DFT results

WC run on AlCoCuTa (space group P4mm, tetragonal), Au at the Co position, 1 in 8 finished: electronic DOS in a window of about ±0.4 eV centered on the Fermi energy = 0.651 states/eV per atom
HSE06 run on (100) Rh2Sn2Sr surface (space group P4/nmm, tetragonal), 6.8 Å film finished: electronic DOS in a window of about ±0.2 eV centered on the Fermi energy = 0.495 states/eV per atom
r2SCAN run on Mg2O4Si (space group Cmc21, orthorhombic), Co at the Mg position (6-fold site), 12.5% Co finished: M_tot per cell = 3 Bohr magnetons, largest local magnetic moment (spin contribution) = 2.570 Bohr magnetons
TASK run on corundum-type In2O3 (space group R-3c, rhombohedral), Ir at the In position, 1 in 12 finished: M_tot per cell = 0.000 Bohr magnetons, largest local magnetic moment (spin contribution) = 0.003 Bohr magnetons
MS0 run on Cd6O8Sn (space group Fm-3m, cubic), neutral native O interstitial, 30-atom cell finished: M_tot per cell = 0.000 Bohr magnetons, largest local magnetic moment (spin contribution) = 0.000 Bohr magnetons
HSE12s run on L12 TiAl3 (space group Pm-3m), Pb substituting for Ti, 25% Pb finished: electronic DOS in a window of about ±0.4 eV centered on the Fermi energy = 0.377 states/eV per atom
HSEsol run on AsP, Ge substituting for As in a sheet, 6.25% Ge (remark: doubtful) finished: computed largest energy gap near the Fermi level = 1.212 eV
PBEsol run on (100) Ge2NiY surface (space group Cmcm, orthorhombic), 8.1 Å film finished: electronic DOS in a window of about ±0.2 eV centered on the Fermi energy = 0.570 states/eV per atom
WC run on Co3Ge4HfPd3 (space group Pm, monoclinic) (remark: doubtful: it includes the strain energy of another functional's geometry) finished: mixing enthalpy with respect to P-6m2 Co6HfGe4 and P-6m2 Pd6HfGe4 = 50.03 meV per atom
PBEsol run on Na2O6SiTe (space group R3, rhombohedral), vanadium at the Te position, 1 in 4 finished: M_tot per cell = 1 Bohr magnetons, largest local magnetic moment (spin contribution) = 0.142 Bohr magnetons
PBEsol run on ordered MnNi6In0.5Ga0.5 (space group I4/mmm, tetragonal) finished: computed E_gap = 0.00 eV
optPBE-vdW run on HfNi3Zn2 (space group P-3m1), (10-10) surface, 10.8 Å film (remark: doubtful: it includes the strain energy of another functional's geometry) finished: surface formation energy = 1.88 J/m²
LDA run on NbO5Ta (space group P21/m, monoclinic), N at the O position (next to 3 Nb), 10% N (remark: doubtful: differences from other cells or methods may come from unequal k-meshes, smearings or other settings) finished: largest local magnetic moment (spin contribution) = 0.286 Bohr magnetons
r2SCAN run on BaS2SrTe2Zr (space group Cmcm, orthorhombic) (remark: doubtful: the gap is so narrow that the bands may be inverted) finished: hole effective mass (harmonic mean over directions) = 0.329 m₀
PBEsol run on (010) ordered CdS0.6Se0.4 surface (space group Cm, monoclinic), 8.4 Å film finished: computed E_gap = 1.53 eV
LDA run on CaAl2Si2-type BaMg2As2 (space group P-3m1), (11-20) surface, 6.7 Å film finished: CBM depth below vacuum = 3.07 eV
rMS-RPBEl run on Zr2Co3Si5 (space group C2/c), neutral Si-on-Co antisite (5-fold site), 40-atom cell, from the pure elements (remark: doubtful: it includes the strain energy of another functional's geometry) finished: energy of formation = 3.11 eV
MACE-MPA-0 (machine-learned potential) run on AgPd9Sn2 (space group P4/mmm, tetragonal), Co at the Pd position (site 2 of 4), 1 in 18 finished: substitutional energy = 1.10 eV
r2SCAN run on ordered Ag2Te0.5Se1.5S (space group Cm, monoclinic) finished: density ρ = 5.847 g cm⁻³, avg. NN distance r_NN = 2.438 Å, lattice parameter a = 16.65 Å, unit-cell parameter b = 4.212 Å, lattice constant c = 6.971 Å, cell angle beta (conventional cell) = 92.22 °
HSE06 run on Y3Zn4Ga4 (space group C2/m), neutral Zn vacancy, 33-atom cell finished: electronic DOS in a window of about ±0.4 eV centered on the Fermi energy = 0.284 states/eV per atom
PBEsol run on (101) Al3Fe4 surface (space group I4/mmm, tetragonal), 8.7 Å film finished: magnetic moment = 1.18 μB per atom
HSE06 run on (101) FeGa2Ir3 surface (space group P4/mmm, tetragonal), 5.7 Å film finished: electronic DOS in a window of about ±0.2 eV centered on the Fermi energy = 0.267 states/eV per atom, spin polarisation near the Fermi level = -1.89 %, largest local magnetic moment (spin contribution) = 3.646 Bohr magnetons
PBEsol run on Ca2LiNSe (space group P4/mmm, tetragonal) finished: lattice parameter a = 4.757 Å, lattice constant c = 3.980 Å
MACE-MPA-0+D3(BJ) (machine-learned potential) run on orthorhombic Ga2Se3, Al at the Ga position, 1 in 18 finished: substitutional energy = -0.58 eV